- Ti4PtC2 in Cmcm, orthorhombic: r2SCAN real part of the dielectric constant at a wavelength of 633 nm 2.2, imaginary permittivity ε″ at 633 nm 15